Calculations on SiH4 adsorbed on Si-terminated C54-TiSi2(111) precovered with 3.9 (Cp) per nm² (1.82 nm² cell) with rev-vdW-DF2 (remark: the layer has a lower arrangement that the search missed) yield a d(Si–H) in the adsorbate of 1.49 Å.